Computed values

hydroxylated alpha-Al₂O₃ (0001) surface with 15.3 bridging OH groups per square nanometre, reaction O-H* + (O)2AlMe* → (O)3Al* + CH4 (later ligand exchange; following O-H* + AlMe3 → O-AlMe2* + CH4 and then O-H* + O-AlMe2* → (O)2AlMe* + CH4; the grafted Al is bonded to two O and one OH of the surface), 1.37 nm² supercell
functional: r2SCAN+rVV10
Bader charge of the reacting O atom at the transition state: -1.58 e
Bader charge of the reacting H atom at the transition state: 0.46 e
Bader charge of the reacting Al atom at the transition state: 2.55 e
Bader charge of the reacting C atom at the transition state: -0.61 e

hydroxylated anatase TiO2(001), with 4.7 terminal OH per nm², reaction O-H* + Ti(C5Me5)(OMe)3 → O-Ti(OMe)3* + C5Me5H (first ligand exchange), 1.28 nm² cell
functional: r2SCAN+rVV10
Bader charge of the reacting O atom at the transition state: -1.12 e
Bader charge of the reacting H atom at the transition state: 0.33 e
Bader charge of the reacting Ti atom at the transition state: 2.17 e